DFT results

silicon (001) (clean, 2x1 reconstruction), band of the Ge-Si stretch of SiH2 bonded to C and Ge (one mode per cell) at the reacting site after the step SiH3CH3(g) → SiH2CH3* + H* (at neighbouring atoms of two dimers in one row (bare Si and bare Ge)), supercell cross-section 2.4 nm² by r2SCAN+rVV10 (remark: the product may have lower forms) -> average length of the bonds undergoing the stretching vibration 2.375 Å, Cartesian interatomic force constant along the bond 8.4 eV/Å²
Ga replacing Hf near the interface of an amorphous HfO$_2$ layer on amorphous InGaZn$_4$O$_7$, layer: amorphous HfO$_2$, distance from interface 1: 0.7 Å, bonded atoms: 5 O by HSE (remark: one site in one model) -> net spin polarization N↑ − N↓ in charge state +1 0.00 μB, minimum bond length at the Ga atom (Ga–O bond), charge state +1 1.847 Å, q$_{IAO}$(Ga), charge state +1 1.02 e
low-density amorphous structure of InGaZnO$_4$ at 5.53 grams per cubic centimetre, Zn atom (bonded to 4 O at 1.88 to 2.27 Å), defect-free, melt-quenched sample 5 by LAK on r2SCAN geometries (remark: such values missed their lab check; a learned potential made the glass) -> ⁶⁷Zn NQCC (C_Q) 36.8 MHz
third transition state in the aqueous cleavage of the Si-N bond of Si(NH2)2(OH)-N(SiH3)2 (a cluster model of silicon nitride) by acid hydrolysis with H3O⁺, 3 further explicit waters, etchant at 1 mol/L, associative path; at this point: Si-O forms by B3LYP-D4/C-PCM -> Si-N bond distance (bond to the leaving group) 1.765 Å, absolute value of the imaginary frequency 82 cm⁻¹, internuclear distance of the nascent Si–O bond 2.419 Å, angle of the bond being formed to the leaving-group bond 178 degrees
pair of neutral Na and Hf atoms in vacuum, energetically lowest electronic state obtained by scalar-relativistic r2SCAN -> E(next) − E(lowest) for the electron configurations found at R = 0.7 Å 0.84 eV, E(next) − E(lowest) for the electron configurations found at R = 0.8 Å 0.89 eV, E(next) − E(lowest) for the electron configurations found at R = 0.9 Å 0.77 eV, E(next) − E(lowest) for the electron configurations found at R = 1 Å 0.46 eV, E(next) − E(lowest) for the electron configurations found at R = 1.1 Å 0.13 eV, E(next) − E(lowest) for the electron configurations found at R = 1.2 Å 0.18 eV
amorphous HfO$_2$ bearing 6.7 OH groups per square nanometer, surface Hf atom (bonded to 6 O, and to O of the adsorbate; 3.1 Å below the adsorbate-free surface's top heavy atom) beside reacted hexafluoroacetylacetone (enol) (split into C5HF6O2 (on Hf) and H (on O)), at a coverage of 0.84/nm² by PBEsol ΔSCF on r2SCAN+rVV10 geometries (remark: its lab check passed, but had no case like this; one small patch, and a learned potential made the glass; its calibration, in a metal, may not carry over; other products may be lower; less sure for a transition metal in a compound) -> Hf 4f7/2 BE (vs. E$_{vac}$ of the adsorbate-free surface, one-point calibration to experiment) 20.78 eV
H loss from adsorbed MoO$_2$(NH$_2$) to give MoO$_2$(NH)* and H* on β-Mo$_2$N(001) with Mo/N termination by rev-vdW-DF2 -> N–H distance in the transition state, breaking bond 1.44 Å, transition-state imaginary-mode wavenumber with immobile slab atoms, sign dropped 1257 cm⁻¹, q$_{ads}$(TS), net Bader charge -1.26 e, zero-point energy correction to the forward activation energy -0.23 eV
Mg replacing Ga near the interface of an amorphous Al$_2$O$_3$ layer on amorphous InGaZnO$_4$, 2.3 Å from interface 1 on the amorphous InGaZnO$_4$ side by HISS (remark: one site in one model; includes a wider rearrangement of the stack; the same calculation in HSE06 missed its lab check) -> ε(+1/-1) − E$_{VBM}$, a-InGaZnO$_4$ 2.19 eV
hydrogenated amorphous silicon carbide (SiC:H) with 42% H (modelled as Si40C44H60), reaction Si-Si + H2O → Si-OH + H-Si of one molecule with one Si-Si bond, lowest found in a search over such bonds by r2SCAN on r2SCAN+rVV10 geometries (remark: the same calculation in r2SCAN+rVV10 missed its lab check on reaction energies; the glass is a bond-switching model) -> energy of reaction from the separated gas molecule and glass, negative when energetically favored -1.40 eV
AlMe2(OiPr) adsorbed on Ge(100)-(2×1), with one H on each dimer atom, intact molecule, surface coverage 0.78 nm^-2 by RPBE-D3//r2SCAN+rVV10 (remark: not checked against measurements; counts from the monomer, though the vapour can be largely dimers; at best metastable, as a reacted form is lower in r2SCAN+rVV10) -> E$_{ads}$ (negative for stable adsorption) -0.54 eV
the aqueous reaction HF + Si(OH)3(OP(O)(OH)2) → P(O)F(OH)2 + Si(OH)4, undissociated molecules at 1 mol/L in pure water, no explicit solvent by DLPNO-CCSD(T)/CBS//B3LYP-D4 plus ωB97M-V/SMD solvation (remark: checked against only a few measurements; the continuum hydrates HF too weakly) -> Δ$_r$G(25 °C) -13.4 kJ/mol
HF on the (110) surface of molybdenum by RPBE//rev-vdW-DF2 (remark: the same calculation in rev-vdW-DF2 missed its lab check) -> adsorption energy (negative values indicate binding) -0.05 eV
gas-phase reaction AlMe2(NHiPr) → AlHMe2 + HN=CMe2 by PBE0-D3(BJ) -> magnitude of the imaginary frequency at the transition state 471 cm⁻¹, d(C-H) of the breaking bond in the transition state 1.838 Å, d(Al-N) of the breaking bond in the transition state 1.981 Å, d$_{TS}$(Al-H), forming bond 1.689 Å
HCl on the (0001) surface of ruthenium by rev-vdW-DF2 (remark: some starts fell apart, so it may be short-lived) -> change in zero-point energy upon adsorption 0.03 eV, net charge of the adsorbed species by Bader analysis 0.03 e, adsorption-induced work function shift Δφ for a surface area of 1.02 nm² per adsorbate -0.45 eV, highest harmonic vibrational frequency of the adsorbate 2611 cm⁻¹
C54-titanium disilicide, Sc substituting for Ti by r²SCAN (remark: not checked against measurements) -> trace of the relaxation volume tensor 6.9 Å3, dE_f/dε for biaxial strain in the (001) plane, tension positive -92 meV/%, dE_f/dε (uniaxial stress ∥ [100], tensile ε > 0) -42 meV/%
amorphous Al$_2$O$_3$ bearing 7.2 OH groups per square nanometer, surface Al atom (bonded to 5 O, and to O of the adsorbate; 1.9 Å below the adsorbate-free surface's top heavy atom) beside intact adsorbed SiMe3(OEt), at a coverage of 0.90/nm² by r2SCAN ΔSCF on r2SCAN+rVV10 geometries (remark: its lab check passed, but had no case like this; one small patch, and a learned potential made the glass; the surface is metastable, as it has a lower form) -> E$_B$(Al 2p3/2) − E$_B$(substrate Al 2p3/2) 0.77 eV, initial-state component of the Al 2p3/2 binding energy shift with respect to the substrate line 0.69 eV, screening component of the substrate-referenced aluminum 2p3/2 binding-energy shift 0.08 eV